First-principles data

When an F atom (bonded to C; one of 2 alike) of intact adsorbed CHF3 on amorphous HfO2 surface at a coverage of 6.7 F atoms per nm² (coverage = 0.84/nm2) is calculated with PBEsol ΔSCF on r2SCAN+rVV10 geometries (remark: its lab check passed, but had no case like this; one small patch, and a learned potential made the glass; the surface is metastable, as it has a lower form), the binding energy Eb of the fluorine 1s level with respect to the vacuum level of the surface without adsorbates (calibrated to one measured line) is 694.40 eV.

We ran RPBE ΔSCF on r2SCAN+rVV10 geometries on an F atom (bonded to 3 Mo of the surface; one of 2 alike) of reacted ClF3 (split into Cl (on Mo) and 3 × F (on Mo)) on Mo(110), with half a layer of O in threefold hollows (2×1) (coverage 0.89 per nm²) (remark: its lab check passed, but had no case like this; other products may be lower) and found that its EB(F 1s) (EF = 0, calibrated to one experimental line) is 684.47 eV.